Calculated properties

When a sheet of SnSeTe (+3% biaxial strain in its plane) is calculated with LDA, the E_strain is 10.31 meV/atom and the mean in-plane 2D stress (positive = tensile) is 2.780 N/m.

When Mg4S2SeTe [P3m1] (-2% equibiaxial strain in (0001)) is calculated with PBEsol, the E_strain is 4.843 meV/atom and the avg. in-plane stress (+ = tension) is -1.531 GPa.

When MgScIr4 [F-43m] (uniaxially strained by -0.5% along [111]) is calculated with PET-OMat-S (machine-learned potential), the E_strain is 0.373 meV/atom and the longitudinal stress in uniaxial tension (+) or compression (−) is -1.436 GPa.

We ran MACE-MPA-0+D3(BJ) (machine-learned potential) on MgGeO3 [P21/m] (uniaxially strained by +3% along [010]) and found that its E_strain is 8.371 meV/atom and its longitudinal stress in uniaxial tension (+) or compression (−) is 7.192 GPa.

When Li7Mg5Ni4Ag2 [Cm] (-0.5% biaxial strain in the (001) plane) is calculated with PET-OMAD-S (machine-learned potential), the E_strain is 0.248 meV/atom and the avg. in-plane stress (+ = tension) is -0.535 GPa.

We ran r2SCAN on hexagonal InGaO3 (+1.5% [1-100]/[0001] shear strain) and found that its E_strain is 0.808 meV/atom and its stress in shear is 1.498 GPa.

We ran EAM (force field) on W3Pb [Pm-3n] (+0.5% equibiaxial strain in (111)) and found that its E_strain is 1.111 meV/atom and its avg. in-plane stress (+ = tension) is 1.853 GPa.

When Cd4HgTe2Se3 [Cm] (+1.5% equibiaxial strain in (100)) is calculated with Stillinger-Weber (force field), the E_strain is 3.793 meV/atom and the avg. in-plane stress (+ = tension) is 1.322 GPa.

When Ti2FeIr2PdZnGa [I212121] (uniaxially strained by +2.4% along [100]) is calculated with SevenNet-l3i5 (machine-learned potential), the E_strain is 1.016 meV/atom and the longitudinal stress in uniaxial tension (+) or compression (−) is 0.833 GPa.

When CsLiZrF6 [P312] (+3% equibiaxial strain in (0001)) is calculated with PET-MAD-S 1.6 (machine-learned potential), the E_strain is 4.935 meV/atom and the avg. in-plane stress (+ = tension) is 1.377 GPa.

When In2Ga2P3As [Pm] (+0.75% biaxial strain in the (001) plane) is calculated with optB88-vdW, the E_strain is 1.124 meV/atom and the avg. in-plane stress (+ = tension) is 0.946 GPa.

When Ag2ClI [P3m1] (+0.5% uniaxial strain along [11-20]) is calculated with GFN1-xTB (tight binding), the E_strain is 0.060 meV/atom and the longitudinal stress in uniaxial tension (+) or compression (−) is 0.117 GPa.